Computed values

| Crystal | Symmetry | Case | Theory | Remark | Result |
|---|---|---|---|---|---|
| monoclinic HfO2 | P21/c, no. 14 | pair made of hafnium-site tungsten and a hydrogen interstitial, overall spin moment 1 μB when the defect charge is 0, 2 μB when it is -1 | DFT-r2SCAN | such values missed their lab check | relaxation energy (charge 0, from the geometry of charge -1) 1.27 eV; Huang Rhys factor (charge 0, from the geometry of charge -1) 34; effective phonon energy (charge 0, along the 0/-1 configuration coordinate) 33 meV; effective phonon energy (charge -1, along the 0/-1 configuration coordinate) 26 meV |
| hydroxylated (101) face of α-cristobalite SiO2 with 4.9 OH nm⁻² present as single silanols | - | band of the rock of CH3 bonded to N (mixed with the rock of CH3 bonded to C; the higher in wavenumber of 2 such; one mode per cell) at the reacting site before the step O-Hf(NEtMe)(OH)2* + H2O → O-Hf(OH)3* + HNEtMe (earlier: Hf(NEtMe)4 binds at O-H and loses NEtMe as HNEtMe, then H2O replaces the grafted group's NEtMe with OH, releasing HNEtMe (twice)), computational cell 1.6 nm² in area | rev-vdW-DF2 | such values missed their lab check in r2SCAN+rVV10 | harmonic wavenumber 1205 cm-1 |